DFT results

1. Ti3Se2S4 [C2/m, monoclinic], temperature: 600, bands: hse06: Boltzmann transport at a constant relaxation time (r2SCAN's bands fitted to HSE06's, with spin-orbit coupling) Seebeck coefficient α (no doping, 600 K) 154 μV/K